DFT results

| compound | system | functional | remark | result |
|---|---|---|---|---|
| aqueous-phase silicon–nitrogen bond hydrolysis assisted by NH3 in silicon nitride modeled as the Si(OH)3-N(SiH3)2 cluster | extra explicit waters: 3, etchant: 1 M, mechanism: associative, path: alternative to the lowest found | ωB97M-V/SMD//B3LYP-D4 | this method missed its lab check; ωB97M-V's Si-N barriers are far below those from measured etch rates | largest free energy barrier at 25 °C measured from the reactants or any preceding minimum 77.6 kJ/mol |
| decomposition of surface-bound BH2OH to surface-bound BHOH and hydrogen adatom on W(110) | - | harmonic transition-state theory on optB88-vdW//rev-vdW-DF2 | the same calculation in rev-vdW-DF2 missed its lab check on barriers | log₁₀ of the forward rate constant k_f (s⁻¹) at 200 °C 10.7; log₁₀ of the forward rate constant k_f (s⁻¹) at 300 °C 11.3; log₁₀ of the forward rate constant k_f (s⁻¹) at 400 °C 11.7; log10 of the site-normalized backward rate constant in s⁻¹ at unit coverages, 300 °C 8.8; log10 of the reactive sticking probability at 300 °C 0.0 |
| the gas-phase dissociative electron attachment e⁻ + MoOS → MoS + O⁻ | - | ωB97M-V//ωB97X-D3(BJ) | not checked against measurements | minimum energy thermochemically required for the reaction at 0 K 4.70 eV |
| CH3CH2CH2 on the Si-terminated IrSi(011) surface (axes b < a < c) | - | optB88-vdW//rev-vdW-DF2 | the same calculation in rev-vdW-DF2 missed its lab check | E_form using CH4 gas and H2 gas as references 0.88 eV |